{"compound": "InGa₂N₂As", "space_group": "Imm2, #44", "system": "(001)-plane biaxial strain: +0.75%", "method": "r2SCAN", "V/N [Å³ per atom]": 16.0}
{"compound": "TlAg₂InCl₆", "space_group": "R3̄, #148", "method": "PBEsol", "harmonic mean of the directional hole effective masses [m₀]": 2.362, "Voigt–Reuss–Hill shear modulus [GPa]": 6.99, "polycrystalline Young's modulus (Hill) [GPa]": 18.54, "C11 [GPa]": 37.25, "C12 [GPa]": 20.01, "C13 [GPa]": 10.17}